Simulation summary

Calculations on a surface Zn atom (bonded to 2 F and O, and to O of the adsorbate; 0.2 Å below the adsorbate-free surface's top heavy atom) beside intact adsorbed iPrOH on wurtzite ZnO(101̄0) fluorinated to 11.9 F/nm² (at a coverage of 0.75/nm²) with HSE06 ΔSCF on r²SCAN+rVV10 geometries (remark: its lab check passed, but had no case like this; the surface is metastable, as it has a lower form; its calibration, in a metal, may not carry over; a bond of the surface opens) yield a Zn 2p3/2 core ionization energy (relative to the vacuum level of the surface with no adsorbate, calibrated using one experimental peak) of 1029.00 eV.